First-principles data

With rev-vdW-DF2, we obtain for *CH₂NH → *CHNH + *H on Al₃Ti(110) (Al-terminated) (remark: this method missed its lab check) an activation energy (Ea) relative to the adsorbed reactant state of 0.60 eV and an apparent activation barrier, referenced to the gas-phase reactant of -0.98 eV.
Calculations on the dissociation of adsorbed BHF₂ into adsorbed BF₂ and H on Ru(0001) with r²SCAN+rVV10//rev-vdW-DF2 (remark: the same calculation in rev-vdW-DF2 missed its lab check) yield an activation energy (Ea) relative to the adsorbed reactant state of 0.03 eV and an apparent activation barrier, referenced to the gas-phase reactant of -1.26 eV.